Calculated properties

Formula	Symmetry	System	Theory	Result
PdSe2	Pa-3	(100) surface, 9.5 Å film	r²SCAN	density of states within about 0.2 eV of the Fermi energy 0.352 states/eV per atom
rock-salt ZrN	Fm-3m	-	PBEsol	density of states within about 0.2 eV of the Fermi energy 0.330 states/eV per atom; average band velocity magnitude at E$_F$ 10.35 10⁵ m/s